Simulation summary

At the ωB97M-V without VV10//ωB97X-D3(BJ) level, gaseous CrOF4 (name: tetrafluorooxochromium) (remark: not checked against measurements) shows a mean static electronic polarizability of 6.40 Å³.